DFT results

Q: What does rev-vdW-DF2 give for Pt10Zn3Sn3 [Amm2]?
A: The near-Fermi-level density of states (DOS, window half-width ≈ 0.4 eV) is 0.309 states/eV per atom.

Task: estimate the PBE+D3 result for GaB12C2 [R-3m] (+2.4% uniaxial strain along [0001], other dimensions held) (remark: doubtful: the average over energy may be far from the value at the Fermi level itself, and can even change the other way).
Answer: near-Fermi-level density of states (DOS, window half-width ≈ 0.4 eV) 0.128 states/eV per atom

Q: What does PBE give for Rh5B4 [P63/mmc] (ε_[11-20] = -1.5%, uniaxial) (remark: doubtful)?
A: The near-Fermi-level density of states (DOS, window half-width ≈ 0.4 eV) is 0.330 states/eV per atom.

Q: What does PBE+D4 give for Ga3Al3N5Sb [P3m1]?
A: The near-Fermi-level density of states (DOS, window half-width ≈ 0.4 eV) is 0.106 states/eV per atom.

Q: What does PBEsol give for Ti7NiSi8 [Pm] ((001) biaxial strain, ε = -2.25%)?
A: The near-Fermi-level density of states (DOS, window half-width ≈ 0.4 eV) is 0.526 states/eV per atom, the E(ε) − E(0) is 13.94 meV atom⁻¹ and the average in-plane normal stress (+ tensile, − compressive) is -6.827 GPa.

Q: What does PBEsol give for HfMoSi [Pnma] (sheared by +1.12% between the [100] and [010] axes)?
A: The near-Fermi-level density of states (DOS, window half-width ≈ 0.4 eV) is 0.438 states/eV per atom, the E(ε) − E(0) is 0.913 meV atom⁻¹ and the shear stress σs is 1.622 GPa.

Task: estimate the GFN1-xTB (tight binding) result for Nb2WMoSe8 [Pmm2] (-1.5% uniaxial strain along [001]).
Answer: near-Fermi-level density of states (DOS, window half-width ≈ 0.4 eV) 0.564 states/eV per atom, E(ε) − E(0) 1.677 meV atom⁻¹ and uniaxial stress (tension positive) -1.759 GPa

Q: What does r2SCAN give for SnGeGaSb3S8 [Pm]?
A: The near-Fermi-level density of states (DOS, window half-width ≈ 0.4 eV) is 0.177 states/eV per atom.

Q: What does PBEsol give for EuTiO3 [I4/mcm] (remark: doubtful)?
A: The near-Fermi-level density of states (DOS, window half-width ≈ 0.4 eV) is 0.860 states/eV per atom and the DOS spin polarization near EF is 70.55 %.

Task: estimate the WC result for BiSc6InN8 [C2/m].
Answer: near-Fermi-level density of states (DOS, window half-width ≈ 0.4 eV) 0.092 states/eV per atom

Task: estimate the PBEsol result for Au5Ag6In3 [P3m1] (-2.25% biaxial strain in (0001), no Poisson relaxation).
Answer: near-Fermi-level density of states (DOS, window half-width ≈ 0.4 eV) 0.259 states/eV per atom and average in-plane normal stress (+ tensile, − compressive) -6.308 GPa

Q: What does PBE give for Co5Ag6Cu [P3m1] ((10-10) biaxial strain, ε = -3.6%)?
A: The near-Fermi-level density of states (DOS, window half-width ≈ 0.4 eV) is 0.782 states/eV per atom, the DOS spin polarization near EF is -61.90 %, the largest atomic spin magnetic moment is 1.779 μB and the average in-plane normal stress (+ tensile, − compressive) is -8.391 GPa.

Task: estimate the PBEsol result for Ti3NbN4 [R-3m] (+4.5% biaxial strain in (0001), no Poisson relaxation).
Answer: near-Fermi-level density of states (DOS, window half-width ≈ 0.4 eV) 0.478 states/eV per atom, E(ε) − E(0) 77.00 meV atom⁻¹ and average in-plane normal stress (+ tensile, − compressive) 25.92 GPa

Task: estimate the PBEsol result for spinel Ni3S4.
Answer: near-Fermi-level density of states (DOS, window half-width ≈ 0.4 eV) 0.609 states/eV per atom

Q: What does PBE give for Mn3OF5 [P-1] (+4.5% biaxial strain in the (001) plane) (remark: not the ground state)?
A: The near-Fermi-level density of states (DOS, window half-width ≈ 0.4 eV) is 0.177 states/eV per atom, the DOS spin polarization near EF is 100 % and the largest atomic spin magnetic moment is 4.585 μB.

Task: estimate the PBE result for InMn2AlSn2 [P4mm] (NM calculation).
Answer: near-Fermi-level density of states (DOS, window half-width ≈ 0.4 eV) 1.201 states/eV per atom and energy referenced to the solution from a ferromagnetic initial guess 381.4 meV per Mn atom

Task: estimate the PBE result for Pb2SnNb3O9 [P-3m1].
Answer: near-Fermi-level density of states (DOS, window half-width ≈ 0.4 eV) 0.380 states/eV per atom

Task: estimate the PBEsol result for Nb4AlTe8 [F-43m] ((111) biaxial strain, ε = -1.5%).
Answer: near-Fermi-level density of states (DOS, window half-width ≈ 0.4 eV) 0.494 states/eV per atom, E(ε) − E(0) 1.300 meV atom⁻¹ and average in-plane normal stress (+ tensile, − compressive) -1.237 GPa

Q: What does PBE+D3(BJ) give for TiMo2WS8 [P3m1]?
A: The near-Fermi-level density of states (DOS, window half-width ≈ 0.4 eV) is 0.131 states/eV per atom.

Task: estimate the PBE+D3(BJ) result for TaPI [P3m1] (remark: doubtful).
Answer: near-Fermi-level density of states (DOS, window half-width ≈ 0.4 eV) 0.507 states/eV per atom

Task: estimate the PBEsol result for WTi3O8 [C2/m] ((001) biaxial strain, ε = -1%).
Answer: near-Fermi-level density of states (DOS, window half-width ≈ 0.4 eV) 0.499 states/eV per atom

Task: estimate the PBEsol result for WMoN2 [Imm2].
Answer: near-Fermi-level density of states (DOS, window half-width ≈ 0.4 eV) 0.541 states/eV per atom

Task: estimate the PBEsol result for HfWTi2O8 [Pmm2].
Answer: near-Fermi-level density of states (DOS, window half-width ≈ 0.4 eV) 0.141 states/eV per atom, G_Hill 33.15 GPa, Hill-averaged Young's modulus 90.41 GPa, Poisson's ratio (Hill) 0.364, vL (polycrystal) 5.748 km s⁻¹ and transverse acoustic velocity vT in polycrystalline form 2.660 km s⁻¹

Q: What does rev-vdW-DF2 give for WGe [P213] (on the lattice of RuGe)?
A: The near-Fermi-level density of states (DOS, window half-width ≈ 0.4 eV) is 0.572 states/eV per atom.